{"compound": "Cd2Zn3SeTe4", "space_group": "R3m", "system": "-0.8% uniaxial strain along [1-100]", "method": "LDA", "hole effective mass mh* harmonically averaged over directions [mₑ]": 0.203}
{"compound": "Al2 As3 Ga4 P3", "space_group": "P3m1, no. 156", "system": "+0.5% uniaxial strain parallel to [11-20]", "method": "r²SCAN", "hole effective mass mh* harmonically averaged over directions [mₑ]": 0.270, "E(ε) − E(0) [meV per atom]": 0.204, "stress along the uniaxial loading direction (positive for tension) [GPa]": 0.664}